Ba3Au4Al4 [Immm]
functional: r2SCAN
ΔHf: -0.6 eV per atom

trigonal Li₂YAg₂Te₄ [P3̄m1]
functional: r2SCAN+D4
ΔHf: -0.9 eV per atom